First-principles data

At the r²SCAN + SOC level, C11H4O3S2 in P21, No. 4 shows an energy separation of the spin-split valence bands of 0.00 meV and a SOC-induced conduction-band spin splitting of 0.00 meV.
At the r²SCAN + SOC level, lithium barium aluminum sulfide (LiBa2AlS4) in P21/m, No. 11 shows an energy separation of the spin-split valence bands of 0.00 meV, an α (VB spin splitting) of 0.00 eV Å, a SOC-induced conduction-band spin splitting of 0.00 meV and a linear spin-splitting coefficient of the conduction band of 0.00 eV Å.
According to r²SCAN + SOC, NaGa(SeO4)2 in C2/m, No. 12 has an energy separation of the spin-split valence bands of 0.00 meV, an α (VB spin splitting) of 0.00 eV Å, a SOC-induced conduction-band spin splitting of 0.00 meV and a linear spin-splitting coefficient of the conduction band of 0.00 eV Å.
According to r²SCAN + SOC, RbNaMg2Sb2 in P4mm has an energy separation of the spin-split valence bands of 0.00 meV, a SOC-induced conduction-band spin splitting of 0.00 meV and a linear spin-splitting coefficient of the conduction band of 0.21 eV Å.
At the r²SCAN + SOC level, lithium palladium bromide (Li2PdBr6) in P-31m, No. 162 shows an energy separation of the spin-split valence bands of 0.00 meV, an α (VB spin splitting) of 0.00 eV Å, a SOC-induced conduction-band spin splitting of 0.00 meV and a linear spin-splitting coefficient of the conduction band of 0.00 eV Å.
According to r²SCAN + SOC, ordered K1.5Na0.5AgSb in Pm, No. 6 has an energy separation of the spin-split valence bands of 0.00 meV, a SOC-induced conduction-band spin splitting of 0.00 meV and a linear spin-splitting coefficient of the conduction band of 0.17 eV Å.
According to r²SCAN + SOC, PdSBrCl in P-1, No. 2 has an energy separation of the spin-split valence bands of 0.00 meV, an α (VB spin splitting) of 0.00 eV Å, a SOC-induced conduction-band spin splitting of 0.00 meV and a linear spin-splitting coefficient of the conduction band of 0.00 eV Å.
At the r²SCAN + SOC level, sodium cadmium chloride (Na2Cd3Cl8) in C2/m, No. 12 shows an energy separation of the spin-split valence bands of 0.00 meV, an α (VB spin splitting) of 0.00 eV Å, a SOC-induced conduction-band spin splitting of 0.00 meV and a linear spin-splitting coefficient of the conduction band of 0.00 eV Å.
According to r²SCAN + SOC, tetragonal KN3 in I4/mcm, No. 140 has an energy separation of the spin-split valence bands of 0.00 meV, an α (VB spin splitting) of 0.00 eV Å, a SOC-induced conduction-band spin splitting of 0.00 meV and a linear spin-splitting coefficient of the conduction band of 0.00 eV Å.
At the r²SCAN + SOC level, C10H14B2CdCl4N2O4 in P-1, No. 2 shows an energy separation of the spin-split valence bands of 0.00 meV, an α (VB spin splitting) of 0.00 eV Å, a SOC-induced conduction-band spin splitting of 0.00 meV and a linear spin-splitting coefficient of the conduction band of 0.00 eV Å.
At the r²SCAN + SOC level, RbTiBr5 in Imm2 shows an energy separation of the spin-split valence bands of 0.00 meV, an α (VB spin splitting) of 0.06 eV Å and a SOC-induced conduction-band spin splitting of 8 meV.
According to r²SCAN + SOC, rubidium osmium hydride (Rb3OsH7) in Fmm2, No. 42 has an energy separation of the spin-split valence bands of 3 meV and a SOC-induced conduction-band spin splitting of 0.00 meV.
According to r²SCAN + SOC, C9H9Br3N2O3 in P-1 has an energy separation of the spin-split valence bands of 0.00 meV, an α (VB spin splitting) of 0.00 eV Å, a SOC-induced conduction-band spin splitting of 0.00 meV and a linear spin-splitting coefficient of the conduction band of 0.00 eV Å.
According to r²SCAN + SOC, KSrI2Br in Cmcm, No. 63 has an energy separation of the spin-split valence bands of 0.00 meV, an α (VB spin splitting) of 0.00 eV Å, a SOC-induced conduction-band spin splitting of 0.00 meV and a linear spin-splitting coefficient of the conduction band of 0.00 eV Å.
According to r²SCAN + SOC, InSb3Se6 in P21/m, No. 11 has an energy separation of the spin-split valence bands of 0.00 meV, an α (VB spin splitting) of 0.00 eV Å, a SOC-induced conduction-band spin splitting of 0.00 meV and a linear spin-splitting coefficient of the conduction band of 0.00 eV Å.
At the r²SCAN + SOC level, ordered Hg0.5Zn0.5S2C2N2 in I-4, No. 82 shows an energy separation of the spin-split valence bands of 0.00 meV and a SOC-induced conduction-band spin splitting of 0.00 meV.
At the r²SCAN + SOC level, thallium lead niobium sulfide (Tl3Pb2NbS6) in C2/m, No. 12 shows an energy separation of the spin-split valence bands of 0.00 meV, an α (VB spin splitting) of 0.00 eV Å, a SOC-induced conduction-band spin splitting of 0.00 meV and a linear spin-splitting coefficient of the conduction band of 0.00 eV Å.
According to r²SCAN + SOC, Li2AgPS4 in Pmn21, No. 31 has an energy separation of the spin-split valence bands of 9 meV, an α (VB spin splitting) of 0.13 eV Å and a SOC-induced conduction-band spin splitting of 0.00 meV.
At the r²SCAN + SOC level, potassium bismuth telluride (K3BiTe3) in P213, No. 198 shows an energy separation of the spin-split valence bands of 0.00 meV, a SOC-induced conduction-band spin splitting of 0.00 meV and a linear spin-splitting coefficient of the conduction band of 0.09 eV Å.
According to r²SCAN + SOC, BaTi2TeO8 in C2/m, No. 12 has an energy separation of the spin-split valence bands of 0.00 meV, an α (VB spin splitting) of 0.00 eV Å, a SOC-induced conduction-band spin splitting of 0.00 meV and a linear spin-splitting coefficient of the conduction band of 0.00 eV Å.
At the r²SCAN + SOC level, yttrium magnesium indium telluride (YMgInTe3) in Cmcm, No. 63 shows an energy separation of the spin-split valence bands of 0.00 meV, an α (VB spin splitting) of 0.00 eV Å, a SOC-induced conduction-band spin splitting of 0.00 meV and a linear spin-splitting coefficient of the conduction band of 0.00 eV Å.
According to r²SCAN + SOC, potassium rhenium sulfide (K2Re3S6) in C2/c, No. 15 has an energy separation of the spin-split valence bands of 0.00 meV, an α (VB spin splitting) of 0.00 eV Å, a SOC-induced conduction-band spin splitting of 0.00 meV and a linear spin-splitting coefficient of the conduction band of 0.00 eV Å.
According to r²SCAN + SOC, thallium thorium bromide (TlThBr5) in Immm, No. 71 has an energy separation of the spin-split valence bands of 0.00 meV, an α (VB spin splitting) of 0.00 eV Å, a SOC-induced conduction-band spin splitting of 0.00 meV and a linear spin-splitting coefficient of the conduction band of 0.00 eV Å.
According to r²SCAN + SOC, Ca3SiAs4 in Pnma, No. 62 has an energy separation of the spin-split valence bands of 0.00 meV, an α (VB spin splitting) of 0.00 eV Å, a SOC-induced conduction-band spin splitting of 0.00 meV and a linear spin-splitting coefficient of the conduction band of 0.00 eV Å.
At the r²SCAN + SOC level, Zn2Te2O7 in P1, No. 1 shows an energy separation of the spin-split valence bands of 2 meV and a SOC-induced conduction-band spin splitting of 4 meV.
At the r²SCAN + SOC level, C18H28N4O8 in P-1, No. 2 shows an energy separation of the spin-split valence bands of 0.00 meV, an α (VB spin splitting) of 0.00 eV Å, a SOC-induced conduction-band spin splitting of 0.00 meV and a linear spin-splitting coefficient of the conduction band of 0.00 eV Å.
According to r²SCAN + SOC, C12H17KO in P21, No. 4 has an energy separation of the spin-split valence bands of 0.00 meV and a SOC-induced conduction-band spin splitting of 0.00 meV.
At the r²SCAN + SOC level, lanthanum rhodium fluoride (LaRhF6) in Fm-3m, No. 225 shows an energy separation of the spin-split valence bands of 0.00 meV, an α (VB spin splitting) of 0.00 eV Å, a SOC-induced conduction-band spin splitting of 0.00 meV and a linear spin-splitting coefficient of the conduction band of 0.00 eV Å.
At the r²SCAN + SOC level, AlSBr in Pca21 shows an energy separation of the spin-split valence bands of 220 meV and a SOC-induced conduction-band spin splitting of 0.00 meV.
At the r²SCAN + SOC level, potassium lead chromium oxide (K2PbCr2O8) in R-3m, No. 166 shows an energy separation of the spin-split valence bands of 0.00 meV, an α (VB spin splitting) of 0.00 eV Å, a SOC-induced conduction-band spin splitting of 0.00 meV and a linear spin-splitting coefficient of the conduction band of 0.00 eV Å.
According to r²SCAN + SOC, barium tin sulfide (BaSnS3) in C2/c, No. 15 has an energy separation of the spin-split valence bands of 0.00 meV, an α (VB spin splitting) of 0.00 eV Å, a SOC-induced conduction-band spin splitting of 0.00 meV and a linear spin-splitting coefficient of the conduction band of 0.00 eV Å.
According to r²SCAN + SOC, BaGa2B2O7 in Cmcm has an energy separation of the spin-split valence bands of 0.00 meV, an α (VB spin splitting) of 0.00 eV Å, a SOC-induced conduction-band spin splitting of 0.00 meV and a linear spin-splitting coefficient of the conduction band of 0.00 eV Å.